{"compound": "FeSeO4F", "space_group": "C2/c, monoclinic", "method": "r2SCAN+U", "rms displacement along one axis at 0 K (Fe) [Å]": 0.041, "rms displacement along one axis at 0 K (Se) [Å]": 0.036, "rms displacement along one axis at 0 K (O) [Å]": 0.063, "rms displacement along one axis at 0 K (F) [Å]": 0.065}
{"compound": "AlInMgF6", "space_group": "P312, trigonal", "method": "r2SCAN meta-GGA", "rms displacement along one axis at 0 K (Mg) [Å]": 0.054, "rms displacement along one axis at 0 K (In) [Å]": 0.057, "rms displacement along one axis at 0 K (Al) [Å]": 0.049, "rms displacement along one axis at 0 K (F) [Å]": 0.065}
{"compound": "GaInCu2Te2Se2", "space_group": "C2, monoclinic", "method": "r2SCAN+rVV10", "rms displacement along one axis at 0 K (Cu) [Å]": 0.053, "rms displacement along one axis at 0 K (In) [Å]": 0.042, "rms displacement along one axis at 0 K (Ga) [Å]": 0.045, "rms displacement along one axis at 0 K (Te) [Å]": 0.039, "rms displacement along one axis at 0 K (Se) [Å]": 0.043}
{"compound": "Ca3Fe2N4", "space_group": "Imm2", "method": "r2SCAN meta-GGA", "rms displacement along one axis at 0 K (Ca) [Å]": 0.051, "rms displacement along one axis at 0 K (Fe) [Å]": 0.042, "rms displacement along one axis at 0 K (N) [Å]": 0.063}
{"compound": "AuAgF6", "space_group": "P312, trigonal", "method": "r2SCAN meta-GGA", "rms displacement along one axis at 0 K (Ag) [Å]": 0.042, "rms displacement along one axis at 0 K (Au) [Å]": 0.035, "rms displacement along one axis at 0 K (F) [Å]": 0.072}
{"compound": "SnAg2BaS4", "space_group": "I222, orthorhombic", "method": "r2SCAN meta-GGA", "rms displacement along one axis at 0 K (Ag) [Å]": 0.054, "rms displacement along one axis at 0 K (Ba) [Å]": 0.044, "rms displacement along one axis at 0 K (Sn) [Å]": 0.040, "rms displacement along one axis at 0 K (S) [Å]": 0.056}
{"compound": "CdCu2SiSeS3", "space_group": "Cm, monoclinic", "method": "r2SCAN meta-GGA", "rms displacement along one axis at 0 K (Cu) [Å]": 0.054, "rms displacement along one axis at 0 K (Cd) [Å]": 0.046, "rms displacement along one axis at 0 K (Si) [Å]": 0.048, "rms displacement along one axis at 0 K (Se) [Å]": 0.042, "rms displacement along one axis at 0 K (S) [Å]": 0.050}
{"compound": "zeta-V2O5", "space_group": "C2/m, monoclinic", "method": "r2SCAN meta-GGA", "rms displacement along one axis at 0 K (V) [Å]": 0.040, "rms displacement along one axis at 0 K (O) [Å]": 0.061}
{"compound": "kuksite (Pb3Zn3TeO14P2)", "method": "r2SCAN meta-GGA", "rms displacement along one axis at 0 K (Pb) [Å]": 0.037, "rms displacement along one axis at 0 K (Zn) [Å]": 0.043, "rms displacement along one axis at 0 K (P) [Å]": 0.043, "rms displacement along one axis at 0 K (Te) [Å]": 0.031, "rms displacement along one axis at 0 K (O) [Å]": 0.063}
{"compound": "Ga5P3Se2S", "space_group": "Pmm2", "method": "r2SCAN meta-GGA", "rms displacement along one axis at 0 K (Ga) [Å]": 0.043, "rms displacement along one axis at 0 K (P) [Å]": 0.047, "rms displacement along one axis at 0 K (Se) [Å]": 0.042, "rms displacement along one axis at 0 K (S) [Å]": 0.057}
{"compound": "AgMgP2O7", "space_group": "C2", "method": "r2SCAN meta-GGA", "rms displacement along one axis at 0 K (Ag) [Å]": 0.041, "rms displacement along one axis at 0 K (Mg) [Å]": 0.052, "rms displacement along one axis at 0 K (P) [Å]": 0.040, "rms displacement along one axis at 0 K (O) [Å]": 0.058}
{"compound": "GaInMgSe4", "space_group": "I-4, tetragonal", "method": "r2SCAN+rVV10", "rms displacement along one axis at 0 K (Ga) [Å]": 0.046, "rms displacement along one axis at 0 K (Se) [Å]": 0.046}
{"compound": "TiC2N6H12F6", "space_group": "C2/m, monoclinic", "method": "r2SCAN+rVV10", "rms displacement along one axis at 0 K (Ti) [Å]": 0.049, "rms displacement along one axis at 0 K (C) [Å]": 0.065, "rms displacement along one axis at 0 K (N) [Å]": 0.079, "rms displacement along one axis at 0 K (H) [Å]": 0.144, "rms displacement along one axis at 0 K (F) [Å]": 0.075}
{"compound": "BaMoSbO6", "space_group": "P312", "method": "r2SCAN+U", "rms displacement along one axis at 0 K (Ba) [Å]": 0.041, "rms displacement along one axis at 0 K (Mo) [Å]": 0.034, "rms displacement along one axis at 0 K (Sb) [Å]": 0.033, "rms displacement along one axis at 0 K (O) [Å]": 0.059}
{"compound": "CaN", "space_group": "C2/m", "method": "r2SCAN meta-GGA", "rms displacement along one axis at 0 K (Ca) [Å]": 0.048, "rms displacement along one axis at 0 K (N) [Å]": 0.064}
{"compound": "CuBeGaSe3", "space_group": "Cm", "method": "r2SCAN meta-GGA", "rms displacement along one axis at 0 K (Cu) [Å]": 0.051, "rms displacement along one axis at 0 K (Be) [Å]": 0.070, "rms displacement along one axis at 0 K (Ga) [Å]": 0.043, "rms displacement along one axis at 0 K (Se) [Å]": 0.041}